| crystal | symmetry | case | method | remark | surface formation energy [J m⁻²] | measured |
|---|---|---|---|---|---|---|
| orthorhombic Mn2FeSn3(001) slab | Cmmm | - | DFT-r2SCAN | - | 0.91 | - |
| monoclinic scandium pyrogermanate(12-1) slab | P2_1/m | - | r2SCAN+rVV10 | - | 1.28 | - |
| C49-titanium disilicide(021) slab | - | - | r2SCAN+rVV10 | - | 1.86 | - |
| monoclinic Na2ZnNb(PO4)3(100) slab | Cc | - | DFT-r2SCAN | - | 0.67 | - |
| orthorhombic Ni3Si4(011) slab | Pnma | NM calculation | DFT-r2SCAN | - | 1.25 | - |
| Tb4SnSe3 | I4/mmm | (100) surface | r2SCAN+rVV10 | - | 0.74 | - |
| tetragonal TiWCu(001) slab | P4/nmm | - | DFT-r2SCAN | - | 2.13 | - |
| cubic titanium(210) slab | P4_132 | - | DFT-r2SCAN | perhaps lowered by a distortion | 1.94 | Ti (phase not stated): mean surface energy 1.7 J/m² (high temperature, printed temperature unit doubtful) |
| tetragonal Th2In(111) slab | I4/mcm | - | r2SCAN+rVV10 | - | 1.38 | - |
| tetragonal Ca2SnGe2(110) slab | P4/mbm | another termination | DFT-r2SCAN | - | 0.69 | - |
| RhGa15Ge4Sb8Te4 | Cm | (311) surface | DFT-r2SCAN | - | 0.59 | - |
| tetragonal Co2O(PO4) | I4_1/amd | (001) surface plane | DFT-r2SCAN | - | 0.75 | - |
| monoclinic MnIr5(010) slab | C2/m | - | DFT-r2SCAN | - | 2.76 | - |
| L12 Pd3Sn | Pm-3m | (221) surface | r2SCAN+rVV10 | - | 1.76 | - |
| Y2SiTe | R-3m | (10-17) surface | r2SCAN+rVV10 | - | 0.99 | - |
| MoGa15Ge4Sb8Te4 | P1 | (011) surface | r2SCAN+rVV10 | may be polar | 0.74 | - |
| beta-silver telluride(10-2) slab | - | - | RPBE | - | 0.07 | - |
| tetragonal FeCo5Al4(105) slab | P4/mmm | - | DFT-r2SCAN | - | 2.41 | - |
| tetragonal silver orthosilicate(101) slab | P4_2/n | - | DFT-r2SCAN | - | 0.62 | - |
| orthorhombic BaDy2MnO5(011) slab | Pnma | - | r2SCAN+U | - | 1.11 | - |
| Ba2HfO4 | I4/mmm | (001) surface | DFT-r2SCAN | - | 0.59 | - |
| monoclinic Ta18HgGe11(001) slab | C2 | - | DFT-r2SCAN | - | 1.67 | - |
| orthorhombic Y2Pd5Zn5(010) slab | Pmmm | - | DFT-r2SCAN | - | 1.34 | - |
| BaAl4Sb2O12 | I4/m | (100) surface | DFT-r2SCAN | - | 1.43 | - |
| rhombohedral Pr2Ir3Al(20-25) slab | R-3m | - | DFT-r2SCAN | - | 1.50 | - |
| Sr2Al2O5 | Ima2 | (411) surface | DFT-r2SCAN | may be polar | 1.29 | - |
| Hf2CuSi4 | Cmcm | (171) surface | DFT-r2SCAN | - | 1.79 | - |
| rhombohedral bismuth arsenide(0001) slab | R3m | - | rev-vdW-DF2 | - | 0.45 | - |
| orthorhombic AgCdInS3(201) slab | C222_1 | - | r2SCAN+rVV10 | - | 0.62 | - |
| LiBa2ScO4 | P4/mmm | (001) surface | DFT-r2SCAN | may be polar | 1.06 | - |
| hexagonal ordered Mn5Sn1.5Si1.5(11-22) slab | P-62m | - | DFT-r2SCAN | - | 0.99 | - |
| orthorhombic NaGaSiO4(100) slab | Pna2_1 | - | DFT-r2SCAN | - | 1.27 | - |